First-principles data

## trigonal Ba₆Ir₂Au in P-31m, No. 162
DFT (r2SCAN) results
theoretical band gap: 0.00 eV